DFT results

## Cs₂PoAt₆ [Fm3̄m], (111)-oriented surface, 20.7 Å thin film
r2SCAN results
surface energy: 0.07 J/m2

## Co₃Pt₄Ni [I4/mmm], (100)-oriented surface, 9.4 Å thin film
AM05 results
remark: doubtful: it includes the strain energy of another functional's geometry
surface energy: 2.81 J/m2

## BaCaSi [Pnma], (100)-oriented surface, 8.4 Å thin film
r2SCAN results
surface energy: 0.92 J/m2

## TiRhAs [F-43m], (110) surface, 6.2 Å film
PBEsol results
surface energy: 1.95 J/m2

## TaNbWMo [F-43m], (110) surface, 9.1 Å film
r2SCAN results
surface energy: 2.86 J/m2

## Pt3Cu2 [P4/m], (110) surface, 4.3 Å film
rev-vdW-DF2 results
remark: doubtful: it includes the strain energy of another functional's geometry
surface energy: 2.25 J/m2

## MgB₂C₂ [Pnnm], (001)-oriented surface, 9.7 Å thin film
r2SCAN+D3(BJ) results
surface energy: 2.91 J/m2

## Rh₈Al [I4/mmm], (110)-oriented surface, 22.7 Å thin film
PBEsol results
surface energy: 2.63 J/m2

## TaMoAs₂ [P3̄m1], (101̄0)-oriented surface, 5.7 Å thin film
HSE06 results
remark: doubtful: it includes the strain energy of another functional's geometry
surface energy: 1.31 J/m2

## CaSnTeO₆ [P312], (112̄0)-oriented surface, 10.6 Å thin film
rMS-RPBEl results
remark: doubtful: it includes the strain energy of another functional's geometry
surface energy: 1.16 J/m2

## In₂Ga₃AsSb₄ [Imm2], (100)-oriented surface, 4.4 Å thin film
HSE06 results
remark: doubtful: it includes the strain energy of another functional's geometry
surface energy: 0.38 J/m2

## MgSc2Fe [P4/mmm], (110) surface, 4.4 Å film
r2SCAN+SOC results
surface energy: 1.19 J/m2

## indium phosphide, (110)-oriented surface, 6.2 Å thin film
r2SCAN results
surface energy: 0.77 J/m2
measured: surface energy 0.86 J/m² ((110) face, fracture surface energy)

## Ni₆Ge₂Si [P6̄2m], (101̄0)-oriented surface, 5.6 Å thin film
MACE-MPA-0 (machine-learned potential) results
surface energy: 1.82 J/m2

## AgBiF₄ [P4/mmm], (101)-oriented surface, 13.0 Å thin film
LAK results
remark: doubtful: it includes the strain energy of another functional's geometry
surface energy: 0.41 J/m2

## Mg₂ScZn [P4mm], (110)-oriented surface, 8.9 Å thin film
PBEsol results
surface energy: 1.00 J/m2

## Sc₆Sb₅Se [C2/m], (010)-oriented surface, 6.1 Å thin film
PBEsol results
surface energy: 1.21 J/m2

## Cs₃Te₂Se₂ [P1̄], (110)-oriented surface, 13.1 Å thin film
OFR2 results
remark: doubtful: it includes the strain energy of another functional's geometry
surface energy: 0.12 J/m2

## CoNiCu4 [P3m1], (11-20) surface, 3.7 Å film
AM05 results
remark: doubtful: it includes the strain energy of another functional's geometry
surface energy: 2.59 J/m2

## titanium diselenide [Fd3̄m], (001)-oriented surface, 7.5 Å thin film
r2SCAN+SOC results
remark: doubtful: it includes the strain energy of another functional's geometry
surface energy: 0.40 J/m2

## La₅YAg₄ [P4/mmm], (110)-oriented surface, 5.3 Å thin film
r2SCAN results
surface energy: 0.81 J/m2

## Mg₂Rh₂Si [P4/mbm], (100)-oriented surface, 12.1 Å thin film
PET-OMat-S (machine-learned potential) results
surface energy: 1.74 J/m2

## La2ScAg [P4mm], (110) surface, 10.0 Å film
PET-OMAD-S (machine-learned potential) results
surface energy: 0.73 J/m2

## sodium bifluoride [Pnnm], (001)-oriented surface, 10.3 Å thin film
LDA results
remark: doubtful: it includes the strain energy of another functional's geometry
surface energy: 0.53 J/m2

## Zr₅Ru [C2/m], (100)-oriented surface, 20.5 Å thin film
PET-OMat-S (machine-learned potential) results
surface energy: 1.39 J/m2

## Ga₃AlP₂Sb₂ [P3m1], (112̄0)-oriented surface, 10.2 Å thin film
HSE06 results
remark: doubtful: it includes the strain energy of another functional's geometry
surface energy: 0.42 J/m2

## BeCu₂I₄ [I4̄2m], (101)-oriented surface, 5.3 Å thin film
HSE06 results
surface energy: 0.07 J/m2

## Mg4Pt5Cu [P4/mmm], (110) surface, 8.3 Å film
HSE06 results
remark: doubtful: it includes the strain energy of another functional's geometry
surface energy: 1.57 J/m2

## CaBi [P4/mmm], (110)-oriented surface, 7.9 Å thin film
PBEsol results
surface energy: 0.54 J/m2

## MgMn₂F₆ [R3̄], (0001)-oriented surface, 10.1 Å thin film
PBEsol+U+SOC results
remark: doubtful: it includes the strain energy of another functional's geometry
surface energy: 0.12 J/m2

## ZrAgAl [P6₃/mmc], (112̄0)-oriented surface, 9.1 Å thin film
PBEsol results
surface energy: 1.65 J/m2

## Ag3Al [C2/m], (100) surface, 10.0 Å film
HSE06 results
remark: doubtful: it includes the strain energy of another functional's geometry
surface energy: 1.00 J/m2